Calculated properties

With HSE06+D3, we obtain for a 2D sheet of arsenic triselenide (#164) (layer count 2) an electron affinity (EA) of 4.46 eV. Calculations on Ga substituting for B in a sheet of BSe (1 in 32) with HSE yield an electron affinity (EA) of 2.49 eV.